Simulation summary

[r²SCAN] V2NiRh (I4/mmm): Bader partial charge averaged over V sites = 0.91 e, Bader partial charge averaged over Ni sites = -0.63 e, Bader partial charge averaged over Rh sites = -1.20 e
[r²SCAN] PdAu3In3Sn3 (P3m1): Bader partial charge averaged over Pd sites = -0.73 e, Bader partial charge averaged over Au sites = -0.91 e, Bader partial charge averaged over In sites = 0.60 e, Bader partial charge averaged over Sn sites = 0.55 e